hcp Hf in P6_3/mmc, under +4.5% shear between [1-100] and [11-20] by DFT (PBEsol) → bulk resistivity at room temperature 35.2 μΩ cm [expt.: unstrained Hf (hcp, P63/mmc): resistivity 35.5 μΩ cm]
delta′-NbN in P6_3/mmc, at p = 8 GPa by DFT (PBEsol) → bulk resistivity at room temperature 13.2 μΩ cm [expt.: NbN (phase not stated) at ambient pressure: resistivity 78 μΩ cm]
ZnAlLi2 in F-43m, superlattice period 1 + 1 by DFT (PBEsol) → bulk resistivity at room temperature 6.0 μΩ cm
RuTiGe in P4/nmm by DFT (PBEsol) → bulk resistivity at room temperature 35.5 μΩ cm
Mo2TaN3 in P-62m by DFT (PBEsol) → bulk resistivity at room temperature 23.3 μΩ cm
L12 ScPt3 in Pm-3m, +4.5% uniaxial strain along [001] by DFT (PBEsol) → bulk resistivity at room temperature 17.8 μΩ cm
HfTiCO in P4/mmm by DFT (PBEsol) → bulk resistivity at room temperature 19.2 μΩ cm
Hf2CN in R-3m by DFT (PBEsol) → bulk resistivity at room temperature 10.2 μΩ cm
CuIr in P4/mmm by r2SCAN meta-GGA → bulk resistivity at room temperature 15.9 μΩ cm
Au in Fm-3m by r2SCAN meta-GGA → bulk resistivity at room temperature 2.9 μΩ cm [expt.: resistivity 2.2 μΩ cm (bulk value)]
AlB2-type NbB2 in P6/mmm by r2SCAN meta-GGA → bulk resistivity at room temperature 9.8 μΩ cm [expt.: resistivity 32 μΩ cm (hexagonal)]
AuCu3-type Ga3Sc by DFT (PBEsol) → bulk resistivity at room temperature 12.3 μΩ cm